crystal  symmetry  system  theory  substitutional energy [eV]
Ti2Pd3In  P-3m1  Zr substituting for Ti (next to 3 In, 8 Pd and 3 Ti), 1 in 12  r2SCAN+SOC  -0.29
B20 ruthenium monosilicide  -  bromine on the ruthenium site, 1 of 16 replaced  DFT-PBEsol  5.24
trigonal Ni2In3  P-3m1, No. 164  sodium on the nickel site, 1 of 12 replaced  DFT-PBEsol  1.68
Pd2AuSe3  P-3m1  Bi substituting for Au, 1 in 6  DFT-PBEsol  -1.11